At the r²SCAN level, a (112̄0)-oriented ordered AlP₀.₅As₀.₅ surface (space group P3m1, #156) (11.9 Å film) (remark: doubtful: it includes the strain energy of another functional's geometry) shows a surface energy γ of 0.84 J/m².
At the PET-MAD-S 1.6 (machine-learned potential) level, a (010)-oriented Ti₃CN₂ surface (space group Cmmm, #65) (6.4 Å film) shows a surface energy γ of 1.68 J/m².
According to PET-OMat-S (machine-learned potential), a (100)-oriented TaSiAs surface (space group P4/nmm, #129) (5.2 Å film) has a surface energy γ of 1.91 J/m².
At the PBE level, a (110)-oriented MgHg₂ surface (space group I4/mmm, #139) (8.3 Å film) shows a surface energy γ of 0.28 J/m².